Computed values

F-terminated amorphous HfO₂ (6.7 F nm⁻²), surface Hf atom (bonded to 5 O and F, and to Br of the adsorbate; 3.2 Å below the adsorbate-free surface's top heavy atom) beside reacted HBr (split into Br (on Hf) and H (on O)), adsorbate coverage of 0.84 per nm² by HSE06 ΔSCF on r2SCAN+rVV10 geometries (remark: its lab check passed, but had no case like this; one small patch, and a learned potential made the glass; the surface is metastable, as it has a lower form; its calibration, in a metal, may not carry over; other products may be lower; less sure for a transition metal in a compound) => Hf 4f7/2 BE (vs. E_vac of the adsorbate-free surface, one-point calibration to experiment) 22.40 eV